Task: estimate the r2SCAN+rVV10 result for the etch step (*Si)SiF3 + HCl(g) → *SiH + SiClF3(g) (HCl breaking the last Si-Si back bond; once the site has reacted with 2 F2) on F-Si(111) surface with each top Si atom singly terminated (periodic slab with a lateral area of 1.15 nm²) (remark: an adsorbed atom starts beneath the surface; may include the relief of strain in an etched pit; other bonds change too; the product probably lies well above its usual form).
Answer: zero-point correction to the reaction energy (from the separated reactants to the separated products) 0.06 eV

Task: estimate the r2SCAN+rVV10 result for the reaction Si-N + H2O → Si-OH + H-N of one molecule with one Si-N bond in amorphous Si44N62H26 (a model of SiN:H at 20 at.% H concentration) (one bond chosen as representative, 1.76 Å long, coordination 4 N at the attacked Si and 3 Si at the leaving N, angles to the bond at that N 120° and 122°) (remark: the glass is a bond-switching model; other bonds change too; the attacked bond doesn't fully break).
Answer: zero-point correction to the reaction energy (from the free gas and the empty glass) 0.16 eV

Q: What does r2SCAN+rVV10 give for the reaction Hf-N + NH3 → Hf-NH2 + H-N of one molecule with one Hf-N bond in vitreous Hf2Si2O5N2 (at one 2.01 Å bond picked for a low transition state and for a low product, with the attacked Hf bonded to 4 O and 2 N, and the leaving N to 2 Si and 1 Hf at angles of 121° and 138° to the bond) (remark: a learned potential made the glass; other bonds change too; the attacked bond doesn't fully break)?
A: The zero-point correction to the reaction energy (from the free gas and the empty glass) is 0.11 eV.

Task: estimate the r2SCAN+rVV10 result for the ligand transfer F* + AlCl(CH3)2 → CH3* + AlFCl(CH3), which hands CH3 to a top Hf atom (originally bonded to 5 F and 3 O; already with 2 CH3 in place of as many F) on fluorine-terminated m-HfO2(-111) with a F surface density of 18.3 nm⁻² (lateral cell area of 1.31 nm²) (remark: a surface atom is also pulled from its site; the starting surface has a lower form; the surface is metastable, as it has a lower form).
Answer: zero-point correction to the reaction energy (from the separated reactants to the separated products) -0.02 eV

Task: estimate the r2SCAN+rVV10 result for the reaction AsH2C(CH3)3(g) → AsHC(CH3)3* + H* (dissociative adsorption; AsHC(CH3)3 goes to the Si atom and H to the Ge atom) at neighbouring atoms of two dimers in one row (bare Si and bare Ge) on clean silicon (001) surface with a 2×1 reconstruction (2.36 nm² slab cell) (remark: a state with two lone dangling bonds may have a lower, spin-polarized form).
Answer: zero-point correction to the reaction energy (from the separated reactants to the product) 0.01 eV

Q: What does r2SCAN+rVV10 give for the etch step F2(g) → F (on a further H) + F (on a further N), with the surface's N-H parted, which frees HF (the first reaction of F2 near the Si-N back bond of (*N)3SiF) on a-Si3N4 slab carrying 4.3 F and 4.3 NH per nm² of surface (at a site with one N that starts bonded to Si at 1.74, Si at 1.77 and Si at 1.79 Å, 1.16 nm² cell) (remark: its edge-sharing tetrahedra may be unusually reactive; one patch of a glass that a learned potential made; one site of one small amorphous model; the surface is metastable, as it has a lower form)?
A: The zero-point correction to the reaction energy (from the separated reactants to the product) is 0.06 eV.

Task: estimate the r2SCAN+rVV10 result for the etch step (*O)2SiF2 + ClF3(g) → (*O)SiF3 + *OClF2 (ClF3 breaking the Si-O back bond; once the site has reacted with 1 HF) on α-cristobalite SiO2(101) with a surface fluorine density of 4.9 nm⁻² (periodic slab with a lateral area of 1.63 nm²) (remark: other bonds change too).
Answer: zero-point correction to the reaction energy (from the separated reactants to the product) 0.03 eV

Task: estimate the r2SCAN+rVV10 result for the reaction H* + H* → H2(g) (recombinative desorption) at neighbouring atoms of two dimers in one row (Ge-H and Ge-H) on otherwise clean Ge (001)-2×1 surface with −3.0% in-plane lattice strain (2.41 nm² slab cell) (remark: a state with two lone dangling bonds may have a lower, spin-polarized form).
Answer: zero-point correction to the reaction energy (to the separated products) -0.13 eV

Q: What does r2SCAN+rVV10 give for the reaction GaCH3(g) + H* → GaH(CH3)* (insertion in a surface bond) at a surface Al atom on H-covered AlN(0001) surface (θ_H = 0.75 ML, cell area 1.00 nm²) (remark: other bonds change too)?
A: The zero-point correction to the reaction energy (from the separated reactants to the product) is 0.09 eV.

Q: What does r2SCAN+rVV10 give for the etch step *Ti + *F → TiF(g) (the Ti is an adatom, and takes F from the terrace) on Ti(0001) whose terrace holds 0.8 F atoms per nm² (lateral cell area of 1.19 nm²) (remark: r2SCAN+rVV10's magnetism here may be an artefact; the open-shell product is less sure)?
A: The zero-point correction to the reaction energy (to the separated products) is -0.04 eV.

Q: What does r2SCAN+rVV10 give for the reaction Ti(NMe2)4 → Ti(NMe2)3* + NMe2* (dissociative adsorption) on 0.25 ML O(hcp)/Ru(0001) in the (2×2) phase (1.01 nm² slab cell) (remark: other bonds change too)?
A: The zero-point correction to the reaction energy (from the separated reactants to the product) is 0.00 eV.

Task: estimate the r2SCAN+rVV10 result for the reaction Si-N + NH3 → Si-NH2 + H-N of one molecule with one Si-N bond in a-SiCN:H (21 at.% H, Si46N32C26H28) (for cleavage of one typical 1.73 Å bond between the Si under attack (bound to 1 H, 2 N, 1 C) and the departing N (bound to 3 Si, at 123° and 126° to that bond)) (remark: the glass is a bond-switching model; other bonds change too; this glass's gap and easiest reactions may be those of defects; the attacked bond doesn't fully break).
Answer: zero-point correction to the reaction energy (from the free gas and the empty glass) 0.20 eV

Task: estimate the r2SCAN+rVV10 result for the reaction O-H* + In(NMe2)3 → O-In(NMe2)2* + HNMe2 (first ligand exchange) on hydroxylated bixbyite In2O3(111) surface with a bridging OH density of 3.4 nm⁻² (1.78 nm² slab cell) (remark: the path is probably at a poor site).
Answer: zero-point correction to the reaction energy (from the separated reactants to the separated products) 0.04 eV

Q: What does r2SCAN+rVV10 give for the reaction O-H* + HfCl4 → O-HfCl3* + HCl (first ligand exchange) on hydroxylated α-Al2O3(0001) with 15.3 bridging OH/nm² (1.37 nm² slab cell) (remark: other bonds change too)?
A: The zero-point correction to the reaction energy (from the separated reactants to the separated products) is -0.14 eV.

Task: estimate the r2SCAN+rVV10 result for the reaction Y-O + HF → Y-F + H-O of one molecule with one Y-O bond in amorphous Y2Si2O7 (at one 2.19 Å bond picked as typical, with the attacked Y bonded to 7 O, and the leaving O to 1 Si and 2 Y at angles of 97° and 123° to the bond) (remark: a learned potential made the glass; other bonds change too; the molecule falls apart with no barrier; the attacked bond doesn't fully break).
Answer: zero-point correction to the reaction energy (from the free gas and the empty glass) 0.12 eV

Q: What does r2SCAN+rVV10 give for the reaction Si2H6(g) → Si2H5* + H* (dissociative adsorption; Si2H5 goes to the Si atom and H to the As atom) at the two atoms of one dimer (bare Si and bare As) on clean silicon (001) surface with a 2×1 reconstruction (2.36 nm² slab cell) (remark: its electronic state is in doubt)?
A: The zero-point correction to the reaction energy (from the separated reactants to the product) is 0.03 eV.

Task: estimate the r2SCAN+rVV10 result for the reaction Al-O + HF → Al-F + H-O of one molecule with one Al-O bond in vitreous Al2SiO5 (at one 1.72 Å bond selected for a low transition-state energy, attacked Al coordinated by 4 O, leaving O by 1 Si and 1 Al, Al–O–Si angle 156°) (remark: a learned potential made the glass; other bonds change too; the molecule splits at another bond first; the attacked bond doesn't fully break).
Answer: zero-point correction to the reaction energy (from the free gas and the empty glass) 0.09 eV

Task: estimate the r2SCAN+rVV10 result for the reaction Si-N + CH3OH → Si-OCH3 + H-N of one molecule with one Si-N bond in a-SiCN:H (39 at.% H, Si36N22C28H54) (attack at the Si of one SiN4 unit, on a typical 1.76 Å bond whose leaving N is linked to 1 H and 2 Si at 112° and 113° to it) (remark: the glass is a bond-switching model; other bonds change too).
Answer: zero-point correction to the reaction energy (from the free gas and the empty glass) 0.19 eV

Task: estimate the r2SCAN+rVV10 result for the reaction Ta-O + H2O → Ta-OH + H-O of one molecule with one Ta-O bond in vitreous Ta2O5 (one bond chosen for product stability, 1.92 Å long, coordination 6 O at the attacked Ta and 2 Ta at the leaving O, angle at that O 143°) (remark: a learned potential made the glass; other bonds change too; the attacked bond doesn't fully break).
Answer: zero-point correction to the reaction energy (from the free gas and the empty glass) 0.11 eV

Q: What does r2SCAN+rVV10 give for the reaction C2H4(g) → C2H4* (addition to dangling bonds; one C atom bonds to each site) at two top atoms that surface each other across a trough (bare Si and bare C) on 4H-SiC(11-20) that is otherwise covered with H (1.07 nm² slab cell)?
A: The zero-point correction to the reaction energy (from the separated reactants to the product) is 0.19 eV.

Q: What does r2SCAN+rVV10 give for the reaction Cl* + H* → HCl(g) (recombinative desorption) at neighbouring atoms of two dimers in one row (Si-Cl and Si-H) on otherwise H-passivated Si(001)-(2×1) surface with the first atom dimerized with a single Sn atom (2.36 nm² slab cell)?
A: The zero-point correction to the reaction energy (to the separated products) is -0.08 eV.

Task: estimate the r2SCAN+rVV10 result for the reaction MoO2Cl2 → MoO2Cl* + Cl* (dissociative adsorption) on clean Ir(111) (1.02 nm² slab cell).
Answer: zero-point correction to the reaction energy (from the separated reactants to the product) 0.01 eV

Q: What does r2SCAN+rVV10 give for the reaction Ta-N + HF → Ta-F + H-N of one molecule with one Ta-N bond in vitreous Ta3N5 (one representative scissile bond (2.16 Å), attacked Ta centre bound to 7 N, leaving-group N bound to 4 Ta at 101°, 102° and 138° to the scissile bond) (remark: a learned potential made the glass; other bonds change too; the molecule falls apart with no barrier; the search may have missed a lower form)?
A: The zero-point correction to the reaction energy (from the free gas and the empty glass) is 0.11 eV.

Q: What does r2SCAN+rVV10 give for the reaction SiH2Cl* → SiH2* + Cl* (decomposition of an adsorbed fragment; the group's Cl moves to a surface Ge atom that is three or more bonds from its site, and its Si atom bonds to a surface Ge atom that is two bonds from its site) at the two atoms of one dimer (Ge-SiH2Cl and Sn-Cl) on otherwise clean germanium (001)-(2×1) surface (2.56 nm² slab cell) (remark: a state with two lone dangling bonds may have a lower, spin-polarized form; other bonds change too)?
A: The zero-point correction to the reaction energy is -0.02 eV.